[DFT-PBEsol] gallium(III) arsenide, scandium substituting for gallium, neutral (remark: from a small supercell, whose images affect the defect strongly): distance from Sc to As (the 4 nearest As) = 2.58 Å, stretching force constant between Sc and As (the 4 nearest As) = 6.7 eV/Å²